## Si2CN4 (No. 41), platinum replacing silicon (Pt_Si)
r2SCAN with HSE06 band edges results
ZPL (e⁻ capture at q = 0): 3.45 eV
Franck-Condon shift dFC for capture of an electron by a center of charge 0: 0.68 eV
mean energy of the phonons coupled to electron capture by a center of charge 0: 103 meV
lower-bound Huang-Rhys factor for capture of an electron by the defect with charge 0: 6.6
classical barrier for nonradiative electron capture in the 0 charge state: 2.81 eV
emission FWHM at 300 K for electron capture in charge state 0: 0.63 eV